| Crystal | Space group | Method | Shear modulus [GPa] | Young's modulus [GPa] | Poisson ratio | Density [g/cm³] | Hydrostatic bulk modulus [GPa] | Universal anisotropy index |
|---|---|---|---|---|---|---|---|---|
| GeSbTe3 | No. 148 | r2SCAN+rVV10 | 14.5 | 36.6 | 0.26 | 5.86 | 22.7 | 1.9 |
| Ga2Pd3Mg | No. 123 | DFT (r2SCAN) | 38.8 | 106 | 0.36 | 8.93 | 128 | 2.1 |
| MgLa3O | No. 65 | r2SCAN+rVV10 | 27.8 | 70.5 | 0.27 | 5.63 | 50.4 | 0.22 |
| VCoAs | Pnma | DFT (r2SCAN) | 107 | 266 | 0.24 | 7.95 | 171 | 0.08 |